Calculated properties

formula; case; theory; remark; result
clean Ge₀.₈₇₅Sn₀.₁₂₅(001)-(2×1) strained to Ge (−1.9%); reaction PH3(g) → PH2* + H* (dissociative adsorption) at the two atoms of one dimer (bare Ge and bare Ge), 2.56 nm² surface cell; r2SCAN+rVV10; "not checked against measurements; one random arrangement of the alloy"; "ΔE_ads before reaction (negative if bound) -1.03 eV; energy change on going from the separated reactants to the product -1.53 eV"
bare GaAs(110) surface; "reaction SiH4(g) → SiH3* + H* (dissociative adsorption; SiH3 goes to the As atom and H to the Ga atom) at two bonded surface atoms (bare Ga and bare As), 1.35 nm² surface cell"; r2SCAN+rVV10; not checked against measurements; "ΔE_ads before reaction (negative if bound) -0.35 eV; energy change on going from the separated reactants to the product -0.68 eV"
bare Si(001)-(2×1) surface with rebonded SB steps; reaction PH3(g) → PH2* + H* (dissociative adsorption) at the two atoms of the upper terrace's last dimer (bare Si and bare Si), 4.73 nm² surface cell; r2SCAN+rVV10; "not checked against measurements; a bare dimer is flat rather than buckled in some state; the steps were kept buckled, though a level form with spins is lower in some methods"; ΔE_ads before reaction (negative if bound) -1.28 eV
otherwise H-passivated 4H-SiC(0001̄); "reaction C2H2(g) → C2H2* (addition to dangling bonds; one C atom bonds to the bare site) at a bare C atom, next to an H-covered C atom, in-plane cell area 0.98 nm²"; r2SCAN+rVV10; not checked against measurements; "ΔE_ads before reaction (negative if bound) -0.22 eV; energy change on going from the separated reactants to the product -1.38 eV"
fluorinated β-Ga2O3(010), with 11.6 F per nm²; ligand transfer F* + SiBr4 → Br* + SiFBr3, which hands Br to a top Ga atom (originally bonded to 3 F and 2 O), 1.37 nm² cell; rev-vdW-DF2//r2SCAN+rVV10; "not checked against measurements; the surface is metastable, as it has a lower form"; "adsorption energy of the reactant in the initial state, negative when bound -0.68 eV; overall reaction energy, separated reactants to separated products -0.94 eV; energy of reaction from the isolated reactants to the adsorbed products, without desorption -1.37 eV; energy change on desorption of the gaseous product 0.44 eV; reaction energy from the separated reactants to the separated products, in the surface's lowest form found -1.07 eV"
bare Ge(001)-2×1 surface; "reaction C2H4(g) → C2H4* (addition to dangling bonds; one C atom bonds to each site) at neighbouring atoms of two dimers in one row (bare Ge and bare Ge), 2.56 nm² surface cell"; RPBE//r2SCAN+rVV10; not checked against measurements; "ΔE_ads before reaction (negative if bound) -0.06 eV; energy change on going from the separated reactants to the product -0.38 eV"
m-HfO₂(1̄11) fluorinated to 18.3 F per nm²; "ligand transfer F* + BCl3 → Cl* + BFCl2, which hands Cl to a top Hf atom (originally bonded to 5 F and 3 O; already with 1 Cl in place of as many F), 1.31 nm² surface cell"; HSE06-D3(BJ)//r2SCAN+rVV10; "not checked against measurements; the starting surface has a lower form; the surface is metastable, as it has a lower form"; adsorption energy of the reactant in the initial state, negative when bound -0.50 eV
In₀.₅Ga₀.₅P(001)-2×2:H; reaction GaCH3(g) + H* → GaH(CH3)* (insertion in a surface bond) at a surface P atom, one H atom per surface dimer, 1.28 nm² supercell; r2SCAN+rVV10; "not checked against measurements; one random arrangement of the alloy"; "ΔE_ads before reaction (negative if bound) -0.89 eV; energy change on going from the separated reactants to the product -1.67 eV"